DFT results

Task: estimate the one-shot HSE06 on r2SCAN+rVV10 orbitals and geometries result for a free-standing (110) film of 2 cation layers cut from tetragonal (P42/nmc) ZrO2 (indexed on a 3.6 × 3.6 × 5.2 Å cell, bare, held to its symmetry) (remark: not checked against measurements; keeps its phase only while its symmetry is held; the k-mesh can miss a band edge).
Answer: ionization energy averaged over both surfaces 6.79 eV, electron affinity χ (two-surface average) 3.25 eV and calculated bandgap (counting any surface states) 3.5 eV

Task: estimate the PBE0-D3(BJ)//ωB97X-D3(BJ) result for the gas-phase dissociation AlCl2(SH) → AlCl2 + SH (remark: not checked against measurements).
Answer: D_0 3.87 eV